Crystal  Symmetry  Case  Functional  Remark  Step-step repulsion coefficient A (in an energy per length of A/w² for terraces of width w) [meV Å]
cobalt disilicide (CoSi₂)  -  B step edge (close-packed, triangular microfacet) on the (111) face, fluorite (C1) lattice, unreconstructed, monolayer-high step  r²SCAN+rVV10 on rescaled PBEsol geometries  not checked against measurements; not resolved from the numerical error  442
hexagonal ruthenium metal (Ru)  No. 194  [1̄21̄0] step on the (101̄0) surface, no reconstruction, monolayer-high  r²SCAN+rVV10 on rescaled PBEsol geometries  not checked against measurements; run without spin, though a magnetic state lies lower; not resolved from the numerical error  294
cubic nickel (Ni)  No. 225  open [112̄] step on the (111) surface, no reconstruction, monolayer-high  RPBE on rescaled PBEsol geometries  not checked against measurements; fitted to a few narrow terraces  131
molybdenum disilicide (MoSi₂)  -  [001] step on the (110) surface, C11b structure, unreconstructed, one layer high  GGA-PBEsol  not checked against measurements; fitted to a few narrow terraces  656